Simulation summary

Task: estimate the DFT-r2SCAN result for the (10-10) face of hexagonal VTi<sub>2</sub>N<sub>3</sub> [P6<sub>3</sub>/mmc, hexagonal].
Answer: surface energy 1.76 J/m2

Task: estimate the DFT-r2SCAN result for the (0001) face of hexagonal Zr<sub>3</sub>C<sub>2</sub>As<sub>2</sub> [P6<sub>3</sub>/mmc, hexagonal].
Answer: surface energy 0.21 J/m2

Q: What does DFT-r2SCAN give for the (103) face of tetragonal WV<sub>2</sub> [I4/mmm, tetragonal]?
A: The surface energy is 2.94 J/m2.

Q: What does DFT-r2SCAN give for the (0001) face of trigonal W<sub>4</sub>Ti<sub>13</sub>N<sub>19</sub> [P-3m1, trigonal]?
A: The surface energy is 0.05 J/m2.

Q: What does DFT-r2SCAN give for the (21-30) face of hexagonal VTa<sub>3</sub>N<sub>4</sub> [P-6m2, hexagonal]?
A: The surface energy is 3.08 J/m2.

Task: estimate the DFT-r2SCAN result for the (110) face of tetragonal La<sub>2</sub>Si [I4/mcm, tetragonal].
Answer: surface energy 0.86 J/m2

Task: estimate the r2SCAN+rVV10 result for the (10-1) face of monoclinic CuH<sub>2</sub>S<sub>4</sub> [C2/m, monoclinic].
Answer: surface energy 0.22 J/m2

Task: estimate the DFT-r2SCAN result for the (100) face of cubic Ag<sub>4</sub>SO<sub>4</sub>Te [P2<sub>1</sub>3, cubic].
Answer: surface energy 0.32 J/m2

Task: estimate the DFT-r2SCAN result for the (100) face of orthorhombic Mo<sub>2</sub>Ca<sub>3</sub>O<sub>9</sub> [Pnma, orthorhombic].
Answer: surface energy 0.48 J/m2

Q: What does DFT-r2SCAN give for the (331) face of cubic Hf<sub>2</sub>Al<sub>2</sub>O<sub>7</sub> [Fd-3m, cubic] (remark: perhaps lowered by a distortion)?
A: The surface energy is 1.06 J/m2.

Q: What does DFT-r2SCAN give for the (011) surface of Zr3NiN [Cmcm] (no spin)?
A: The surface energy is 2.01 J/m2.

Task: estimate the DFT-r2SCAN result for the (0001) face of rhombohedral GaCo<sub>3</sub>FeTi<sub>2</sub>Ge [R3m, rhombohedral].
Answer: surface energy 2.40 J/m2

Task: estimate the DFT-r2SCAN result for the (10-13) face of trigonal Co<sub>2</sub>ZnN<sub>2</sub> [P-3m1, trigonal] (NSP calculation) (remark: perhaps lowered by a distortion).
Answer: surface energy 0.91 J/m2

Task: estimate the DFT-r2SCAN result for the (010) face of monoclinic AlCu<sub>3</sub>LiSbO<sub>6</sub> [C2, monoclinic] (remark: may be polar).
Answer: surface energy 1.11 J/m2

Task: estimate the DFT-r2SCAN result for the (102) face of tetragonal aluminum monoxycarbide [I-42d, tetragonal].
Answer: surface energy 2.18 J/m2

Task: estimate the DFT-r2SCAN result for the (11-23) surface of Be3B13N15 [R3m] (remark: may be polar).
Answer: surface energy 2.92 J/m2

Task: estimate the r2SCAN+rVV10 result for a tetragonal GdCuHg16Be2Se20(100) slab [#81].
Answer: surface energy 0.41 J/m2

Q: What does DFT-r2SCAN give for the (02-21) surface of Na12Li3CuMg4Mo12O48 [R-3]?
A: The surface energy is 0.47 J/m2.

Q: What does DFT-r2SCAN give for the (010) face of monoclinic Pa<sub>4</sub>CuTl<sub>11</sub>F<sub>32</sub> [Cm, monoclinic]?
A: The surface energy is 0.32 J/m2.

Q: What does DFT-r2SCAN give for the (111) face of triclinic Ti<sub>2</sub>ON<sub>2</sub> [P1, triclinic]?
A: The surface energy is 1.23 J/m2.

Task: estimate the DFT-r2SCAN result for the (100) face of orthorhombic Mg<sub>2</sub>Cu<sub>6</sub>Li<sub>2</sub>Na<sub>2</sub>As<sub>4</sub>S<sub>13</sub> [I222, orthorhombic].
Answer: surface energy 0.45 J/m2

Task: estimate the DFT-r2SCAN result for the (11-23) face of hexagonal Pt<sub>2</sub>Ge [P6<sub>3</sub>/mmc, hexagonal].
Answer: surface energy 1.26 J/m2

Task: estimate the DFT-r2SCAN result for the (210) surface of ZnSiAs2 [P-4m2].
Answer: surface energy 0.77 J/m2

Q: What does DFT-r2SCAN give for the (112) face of tetragonal Ni<sub>6</sub>Y<sub>2</sub>TbB<sub>6</sub>C<sub>3</sub> [I4/mmm, tetragonal] (NSP calculation)?
A: The surface energy is 1.84 J/m2.